{"formula": "MgLaNO", "sg": "Pmc2₁", "xc": "SevenNet-0 (machine-learned potential)", "formation energy from the elements [eV atom⁻¹]": -2.0}
{"formula": "SbTe₂Se₃", "sg": "Pm", "xc": "PET-OMAD-S (machine-learned potential)", "formation energy from the elements [eV atom⁻¹]": -0.1}